First-principles data

Crystal, Case, Theory, Remark, Result
"methyl-terminated amorphous SiO₂ with residual OH (2.8 Si-CH₃ and 1.4 OH per nm²), a model of SiOCH", "reaction O-H* + Ir(MeCp)(chd) → O-Ir(chd)* + MeCpH (Ir(MeCp)(chd) = (1,3-cyclohexadiene)(methylcyclopentadienyl)iridium), 1.45 nm² cell, gas at 10 Pa", transition-state theory on r2SCAN+rVV10, this method missed its lab check on sticking probabilities; one patch of a glass that a learned potential made; the slab may have a lower form, "log10 of the net rate per site in s⁻¹ at 150 °C, ignoring competing reactions -12.3; log10 of the net rate per site in s⁻¹ at 250 °C, ignoring competing reactions -9.2; log10 of the net rate per site in s⁻¹ at 350 °C, ignoring competing reactions -7.4; log10 of the net rate per site in s⁻¹ at 450 °C, ignoring competing reactions -6.3"
bare ruthenium(0001), "reaction Hf(MeCp)2Me2 → Hf(MeCp)Me2* + MeCp* (Hf(MeCp)2Me2 = dimethylbis(methylcyclopentadienyl)hafnium) at a full inhibitor layer of aniline (bound by aniline → C6H6N* + ½ H2; 1.9 per nm²), 1.57 nm² cell, gas at 10 Pa", transition-state theory on rev-vdW-DF2//r2SCAN+rVV10, "not checked against measurements; from a constrained structure, not a true saddle; other bonds change too; the product can fall back, so it assumes a further step that takes 1 s; with estimated vibrations", "log10 of the net rate per site in s⁻¹ at 150 °C, ignoring competing reactions -15.3; log10 of the net rate per site in s⁻¹ at 250 °C, ignoring competing reactions -15.2; log10 of the net rate per site in s⁻¹ at 350 °C, ignoring competing reactions -15.1"